Calculated properties

Calculations on the band of the rock of CH3 bonded to N (mixed with the N-C stretch of CH2 bonded to C and N; N-C stretch of CH3 bonded to N; the 2nd highest in wavenumber of 3 such; 6 modes per cell) at the reacting site after the step Hf(NEtMe)4 → Hf(NEtMe)3* + NEtMe* on β-Si3N4(0001) with no adsorbed species (supercell cross-section 1.5 nm²) with rev-vdW-DF2 (remark: not checked against measurements; the product may have lower forms) yield an IR intensity per cell with the field normal to the surface of 4.6 km/mol.
Calculations on the band of the Si-O stretch of OH bonded to Si (mixed with the bend of OH bonded to Si; motion of the slab's own bonds; one mode per cell) at the reacting site before the step Hf-O-H* + Zr(NMe2)4 → Hf-O-Zr(NMe2)3* + HNMe2 (earlier: HfCl4 binds at O-H and loses Cl as HCl, then H2O replaces the grafted group's Cl with OH, releasing HCl (three times)) on α-cristobalite SiO2(101) with 4.9 single silanols per nm² (1.6 nm² cell) with r²SCAN+rVV10 (remark: not checked against measurements) yield an IR intensity per cell with the field normal to the surface of 60 km/mol.
With DFT-PBEsol, we obtain for the band of the Si-Ge stretch of GeH3 bonded to Si (mixed with the motion of the slab's own bonds; one mode per cell) at the reacting site after the step Ge2H6(g) → GeH3* + GeH3* (at the two atoms of one dimer (bare Si and bare Ge)) on otherwise H-covered Si(001)-2×1 (2.4 nm² cell) (remark: not checked against measurements; the product may have lower forms; less sure, as it couples to atoms that were held; rough, from few k-points) an infrared band strength per cell, summed over the two in-plane axes of 2.2 km/mol.
With rev-vdW-DF2, we obtain for the band of the C-H stretch of CH3 bonded to two Ru (the higher in wavenumber of 2 such; one mode per cell) at the reacting site after the step AlMe3 → AlMe2* + Me* on bare Ru(0001) (1.0 nm² cell) (remark: not checked against measurements; the product may have lower forms) an IR intensity per cell with the field normal to the surface of 3.1 km/mol.
With r²SCAN+rVV10, we obtain for the band of the rock of CH3 bonded to C (mixed with the rock of CH2 bonded to C and N; the higher in wavenumber of 2 such; one mode per cell) at the reacting site before the step O-SiH2(NEt2)* + H2O → O-SiH2(OH)* + HNEt2 (earlier: SiH2(NEt2)2 binds at O-H and loses NEt2 as HNEt2) on amorphous InGaZnO4 with 6.9 OH per nm² (1.2 nm² cell) (remark: not checked against measurements; one small patch, and a learned potential made the glass) an IR intensity per cell with the field normal to the surface of 3.9 km/mol.
Calculations on the band of the antisymmetric deformation of CH3 bonded to Si (the lower in wavenumber of 2 such; 5 modes per cell) at the reacting site after the step SiMe3Cl → SiMe3* + Cl* on pristine α-Al2O3(0001) (supercell cross-section 1.4 nm²) with DFT-PBEsol (remark: not checked against measurements; other bonds also changed, which the equation doesn't show; the product may have lower forms) yield an IR intensity per cell with the field normal to the surface of 10 km/mol.